Within SCAN, a neutral boron vacancy defect in AlB2-type hafnium diboride [P6/mmm] (24-atom cell) is found to have a density of states within about 0.4 eV of the Fermi energy of 0.229 states/eV per atom.

Within r²SCAN, an arsenic substitutional on silicon (site 1 of 4) in monoclinic titanium tantalum silicide TiTaSi4 [C2] (1 in 20) is found to have a density of states within about 0.4 eV of the Fermi energy of 0.419 states/eV per atom.

trigonal Sn4SSe5Te2 [P3m1] was studied in r²SCAN, where its density of states within about 0.4 eV of the Fermi energy equals 0.226 states/eV per atom.

A chlorine substitutional on tellurium (site 2 of 2) in rhombohedral tetraindium tritelluride [R-3m] (16.7% Cl) was studied in GGA-PBEsol, where its density of states within about 0.4 eV of the Fermi energy equals 0.357 states/eV per atom.

Within GGA-PBEsol, neutral interstitial carbon in trigonal hafnium zirconium titanium nitride HfZrTiN3 [P3m1] (24-atom cell) is found to have a density of states within about 0.4 eV of the Fermi energy of 0.296 states/eV per atom.

Within GGA-PBE, an antimony substitutional on tungsten in delta-tungsten mononitride [P-6m2] (25% Sb) is found to have a density of states within about 0.4 eV of the Fermi energy of 0.373 states/eV per atom.

Y substituting for La in LaRu3B2 [P6/mmm] (25% Y) was studied in r²SCAN, where its density of states within about 0.4 eV of the Fermi energy equals 0.665 states/eV per atom.

Within GGA-PBEsol, rocksalt aluminium arsenide [Fm-3m] is found to have a density of states within about 0.4 eV of the Fermi energy of 0.361 states/eV per atom.

Within rev-vdW-DF2, trigonal HfZrSe3Te [P3m1] is found to have a density of states within about 0.4 eV of the Fermi energy of 0.207 states/eV per atom.

Within optB86b-vdW, Co4Cu3Ag [P-6m2] is found to have a density of states within about 0.4 eV of the Fermi energy of 1.039 states/eV per atom, a DOS spin polarization near EF of -64.98 % and a maximum local spin moment of 1.541 μB.

Within vdW-DF-cx, a sulfur substitutional on selenium (next to 1 Mo and 2 Nb) in orthorhombic niobium molybdenum selenide NbMoSe4 [Pmma] (1 in 16) (remark: doubtful: the cells may differ in a second way, such as a distortion that only some of them made, so their differences needn't come from the stated change) is found to have a density of states within about 0.4 eV of the Fermi energy of 0.454 states/eV per atom.

V6HgGe [Pm-3] was studied in GGA-PBEsol (remark: doubtful), where its density of states within about 0.4 eV of the Fermi energy equals 1.383 states/eV per atom.